Crystal	Case	Theory	Remark	Result
Ru(0001) surface with a monolayer of hydrogen adsorbed at fcc hollow sites	Cl atom (bonded to 3 Ru of the surface) of reacted Cl2 (split into 2 × Cl (on Ru)), areal coverage of 0.99 per square nanometer	RPBE ΔSCF on r2SCAN+rVV10 geometries	not checked against measurements; other products may be lower	Cl 2p3/2 XPS chemical shift referenced to Cl bonded to Cl in gas-phase Cl2, with the work function of the surface without adsorbate added -4.33 eV
SiO2(101) (α-cristobalite, single SiOH: 4.9 nm⁻²)	Cl atom (in AlCl2; bonded to Al; accepting an H bond from O; one of 2 alike) of the adsorbed product of the step O-H* + AlCl3 → O-AlCl2* + HCl, areal coverage of 0.61 per square nanometer	PBEsol ΔSCF on r2SCAN+rVV10 geometries	not checked against measurements; the product may have lower forms	Cl 2p3/2 core-level shift with respect to Al-bound Cl in gaseous AlCl3 -1.30 eV
hydroxylated monoclinic HfO2(-111), with 2.3 terminal OH and 2.3 bridging OH per nm²	Cl atom (bonded to Hf, and to Hf of the surface; accepting an H bond from O; one of 2 alike) of intact adsorbed HfCl4, coverage 0.76 per nm²	r2SCAN ΔSCF on r2SCAN+rVV10 geometries	not checked against measurements; partly dissociated, with a bond stretched by over 18%; at best metastable, as a reacted form is lower; a bond of the surface opens	Cl 2p3/2 core-level shift with respect to Hf-bound Cl in gaseous HfCl4 -2.39 eV; Cl 2p3/2 XPS shift due to initial-state effects, relative to Hf-bound Cl in HfCl4 vapor -1.05 eV; screening term in ΔEB(Cl 2p3/2) relative to Hf-bound Cl in HfCl4(g) -1.34 eV